* Hf$_{2}$Sc$_{3}$N$_{4}$ (space group C2/m, no. 12): DFT (r2SCAN) elastic stiffness C46 13.4 GPa
* RhAg$_{2}$F$_{8}$ (space group C2/m, no. 12): DFT (r2SCAN) elastic stiffness C11 97.9 GPa, elastic stiffness C12 4.3 GPa, elastic stiffness C13 27.1 GPa, elastic stiffness C22 86.8 GPa, elastic stiffness C23 40.0 GPa, elastic stiffness C33 81.1 GPa
* HgMnSe$_{4}$C$_{4}$N$_{4}$ (space group I-4, no. 82): DFT (r2SCAN) elastic stiffness C16 -0.4 GPa
* monoclinic indium vanadate (space group C2/m, no. 12): DFT (r2SCAN) elastic stiffness C44 22.1 GPa, elastic stiffness C55 29.7 GPa, elastic stiffness C66 77.0 GPa, elastic stiffness C15 -0.8 GPa, elastic stiffness C25 -0.1 GPa, elastic stiffness C35 -12.0 GPa
* In$_{3}$Au$_{2}$AgY$_{2}$Ca (space group Amm2, no. 38): DFT (r2SCAN) elastic stiffness C11 82.6 GPa, elastic stiffness C12 68.9 GPa, elastic stiffness C13 66.7 GPa, elastic stiffness C22 126 GPa, elastic stiffness C23 47.8 GPa, elastic stiffness C33 128 GPa
* CoNb$_{2}$As (space group P2$_{1}$/m, no. 11): DFT (r2SCAN) elastic stiffness C11 360 GPa, elastic stiffness C12 125 GPa, elastic stiffness C13 126 GPa, elastic stiffness C22 310 GPa, elastic stiffness C23 143 GPa, elastic stiffness C33 277 GPa
* Rh$_{2}$Sr$_{2}$Sb (space group C2/c, no. 15): DFT (r2SCAN) elastic stiffness C44 28.6 GPa, elastic stiffness C55 37.1 GPa, elastic stiffness C66 33.5 GPa, elastic stiffness C15 -9.6 GPa, elastic stiffness C25 3.5 GPa, elastic stiffness C35 -11.3 GPa
* Ca$_{2}$O$_{2}$F$_{2}$ (space group C2/m, no. 12): DFT (r2SCAN) elastic stiffness C11 125 GPa, elastic stiffness C12 61.6 GPa, elastic stiffness C13 53.5 GPa, elastic stiffness C22 162 GPa, elastic stiffness C23 83.6 GPa, elastic stiffness C33 164 GPa
* AlCuNi (space group Cmcm, no. 63): DFT (r2SCAN) elastic stiffness C44 50.9 GPa, elastic stiffness C55 139 GPa, elastic stiffness C66 125 GPa
* C$_{20}$H$_{24}$N$_{2}$ (space group P-1, no. 2): r2SCAN+rVV10 elastic stiffness C44 7.2 GPa, elastic stiffness C55 3.9 GPa, elastic stiffness C66 2.8 GPa, elastic stiffness C14 -1.8 GPa, elastic stiffness C15 0.1 GPa, elastic stiffness C16 0.7 GPa
* C4H10N3O5P (space group P-1): r2SCAN+rVV10 elastic stiffness C44 10.9 GPa, elastic stiffness C55 8.2 GPa, elastic stiffness C66 4.3 GPa, elastic stiffness C14 1.9 GPa, elastic stiffness C15 -0.3 GPa, elastic stiffness C16 0.7 GPa
* Ag6Si2O7 (space group C2/m): DFT (r2SCAN) (remark: elastically unstable) elastic stiffness C46 -4.2 GPa
* Hg$_{2}$(H$_{4}$TeO$_{6}$)(H$_{6}$TeO$_{6}$)·2H$_{2}$O (space group P-1, no. 2): r2SCAN+rVV10 elastic stiffness C44 21.6 GPa, elastic stiffness C55 11.5 GPa, elastic stiffness C66 14.9 GPa, elastic stiffness C14 2.2 GPa, elastic stiffness C15 4.7 GPa, elastic stiffness C16 -5.8 GPa
* WMnSr$_{2}$O$_{6}$ (space group P2$_{1}$/c, no. 14): r2SCAN+U elastic stiffness C46 0.8 GPa
* Ta6CoRu5 (space group C2/m): DFT (r2SCAN) elastic stiffness C44 83.2 GPa, elastic stiffness C55 73.4 GPa, elastic stiffness C66 104 GPa, elastic stiffness C15 -20.9 GPa, elastic stiffness C25 10.7 GPa, elastic stiffness C35 7.0 GPa
* Ag2In (space group C2/c): DFT (r2SCAN) elastic stiffness C11 121 GPa, elastic stiffness C12 68.0 GPa, elastic stiffness C13 66.4 GPa, elastic stiffness C22 114 GPa, elastic stiffness C23 68.6 GPa, elastic stiffness C33 125 GPa